{"formula": "F-passivated 2×1 Si(100) surface with each dimer atom capped by a single F", "case": "recoil ejection of SiF from the surface, kick 25° from the outward normal at a random open azimuth to the group SiF as a whole, which has 3 Si-Si bonds to the surface and whose Si lies 1.51 Å below the highest atom, 1.18 nm² cell at 0 K", "xc": "DFT (r2SCAN)", "remark": "Bader's method divides the host's own bonds unreliably", "q_Bader of the kicked Si (before the kick) [e]": 0.82, "avg. Bader charge (bonded Si neighbors, pre-kick) [e]": 0.26}